First-principles data

r²SCAN predicts that silver diffusion by exchange with a vacancy in IrSi (Pnma) (at a Si lattice site with a paired Si vacancy, cell axes ordered b < a < c) (remark: not checked against measurements) has a solute-vacancy binding energy (positive if they attract) of 0.56 eV.
PBEsol on r2SCAN geometries predicts that magnesium diffusion by exchange with a vacancy in MoSi2 (I4/mmm) (occupying the Si lattice site, associated with a missing Si atom) (remark: not checked against measurements; may not be converged with the cell's size) has a solute-vacancy binding energy (positive if they attract) of -0.14 eV.
RPBE on r2SCAN geometries predicts that osmium diffusion by exchange with a vacancy in MoP (P-6m2) (occupying the Mo lattice site, associated with a missing Mo atom) (remark: not checked against measurements; a structure wasn't relaxed in its final electronic state) has a solute-vacancy binding energy (positive if they attract) of 0.22 eV.
optB86b-vdW on r2SCAN geometries gives antimony diffusion by exchange with a vacancy in AlSc (Pm-3m) (occupying the Al lattice site, associated with a missing Al atom) (remark: not checked against measurements) a solute-vacancy binding energy (positive if they attract) of 0.35 eV.
PBEsol on r2SCAN geometries gives Mo migration by the vacancy mechanism in NbB2 (P6/mmm) (on Nb's site, paired with a vacancy of Nb) (remark: not checked against measurements) a solute-vacancy binding energy (positive if they attract) of 0.07 eV.
optB86b-vdW on r2SCAN geometries gives niobium diffusion by exchange with a vacancy in RhSi (Pnma) (at a Rh lattice site with a paired Rh vacancy, cell axes ordered b < a < c) (remark: not checked against measurements; may not be converged with the cell's size) a solute-vacancy binding energy (positive if they attract) of 0.30 eV.
optB86b-vdW on r2SCAN geometries gives vanadium diffusion by exchange with a vacancy in B2Ti (P6/mmm) (occupying the Ti lattice site, associated with a missing Ti atom) (remark: not checked against measurements; may not be converged with the cell's size) a solute-vacancy binding energy (positive if they attract) of 0.25 eV.
optB86b-vdW on r2SCAN geometries predicts that lanthanum diffusion by exchange with a vacancy in NiSi (Pnma) (at a Si lattice site with a paired Si vacancy, cell axes ordered b < a < c) (remark: not checked against measurements; may not be converged with the cell's size; the host rearranges differently round the pair and the lone vacancy) has a solute-vacancy binding energy (positive if they attract) of 1.88 eV.
PBEsol on r2SCAN geometries gives rhodium diffusion by exchange with a vacancy in Ni2Si (Pnma) (at a Ni lattice site with a paired Ni vacancy, cell axes ordered b < a < c) (remark: not checked against measurements) a solute-vacancy binding energy (positive if they attract) of 0.05 eV.
RPBE on r2SCAN geometries gives platinum diffusion by exchange with a vacancy in NbSi2 (P6222) (occupying the Nb lattice site, associated with a missing Nb atom) (remark: not checked against measurements) a solute-vacancy binding energy (positive if they attract) of 0.36 eV.
PBEsol on r2SCAN geometries predicts that beryllium diffusion by exchange with a vacancy in Si2Zr (Cmcm) (replacing Si, paired with a vacancy on the Si sublattice, axis lengths c < a < b) (remark: not checked against measurements) has a solute-vacancy binding energy (positive if they attract) of -0.23 eV.
RPBE on r2SCAN geometries predicts that potassium diffusion by exchange with a vacancy in Al3Ti (I4/mmm) (occupying the Al lattice site, associated with a missing Al atom) (remark: not checked against measurements) has a solute-vacancy binding energy (positive if they attract) of 0.82 eV.
RPBE on r2SCAN geometries predicts that palladium diffusion by exchange with a vacancy in B2Zr (P6/mmm) (occupying the Zr lattice site, associated with a missing Zr atom) (remark: not checked against measurements; may not be converged with the cell's size) has a solute-vacancy binding energy (positive if they attract) of 0.21 eV.
RPBE on r2SCAN geometries gives calcium diffusion by exchange with a vacancy in Si2W (I4/mmm) (occupying the Si lattice site, associated with a missing Si atom) (remark: not checked against measurements; may not be converged with the cell's size) a solute-vacancy binding energy (positive if they attract) of 0.85 eV.
PBEsol on r2SCAN geometries predicts that bismuth diffusion by exchange with a vacancy in NNb (P-6m2) (occupying the Nb lattice site, associated with a missing Nb atom) (remark: not checked against measurements) has a solute-vacancy binding energy (positive if they attract) of 0.63 eV.
RPBE on r2SCAN geometries gives germanium diffusion by exchange with a vacancy in SiTi (Pnma) (substituting for Si, with an Si vacancy partner, cell setting b < c < a) (remark: not checked against measurements) a solute-vacancy binding energy (positive if they attract) of 0.24 eV.
r²SCAN gives niobium diffusion by exchange with a vacancy in AlRh (Pm-3m) (occupying the Al lattice site, associated with a missing Al atom) (remark: not checked against measurements) a solute-vacancy binding energy (positive if they attract) of 0.21 eV.
PBEsol on r2SCAN geometries predicts that tin diffusion by exchange with a vacancy in CMo (P-6m2) (occupying the C lattice site, associated with a missing C atom) (remark: not checked against measurements) has a solute-vacancy binding energy (positive if they attract) of 0.36 eV.
RPBE on r2SCAN geometries predicts that gallium diffusion by exchange with a vacancy in NTa (P-62m) (occupying the Ta lattice site, associated with a missing Ta atom) (remark: not checked against measurements; may not be converged with the cell's size) has a solute-vacancy binding energy (positive if they attract) of 0.01 eV.
PBEsol on r2SCAN geometries gives Pd migration by the vacancy mechanism in AuAl2 (Fm-3m) (on Al's site, paired with a vacancy of Al) (remark: not checked against measurements) a solute-vacancy binding energy (positive if they attract) of 0.47 eV.
optB86b-vdW on r2SCAN geometries gives Ta migration by the vacancy mechanism in RuSi (Pm-3m) (on Si's site, paired with a vacancy of Si) (remark: not checked against measurements; may not be converged with the cell's size) a solute-vacancy binding energy (positive if they attract) of 0.37 eV.
r²SCAN predicts that potassium diffusion by exchange with a vacancy in Al3Sc (Pm-3m) (occupying the Al lattice site, associated with a missing Al atom) (remark: not checked against measurements) has a solute-vacancy binding energy (positive if they attract) of 1.01 eV.
RPBE on r2SCAN geometries gives Pd migration by the vacancy mechanism in IrAl (Pm-3m) (on Al's site, paired with a vacancy of Al) (remark: not checked against measurements; may not be converged with the cell's size) a solute-vacancy binding energy (positive if they attract) of -0.34 eV.
r²SCAN predicts that lanthanum diffusion by exchange with a vacancy in Si2Ta (P6222) (occupying the Si lattice site, associated with a missing Si atom) (remark: not checked against measurements) has a solute-vacancy binding energy (positive if they attract) of 3.07 eV.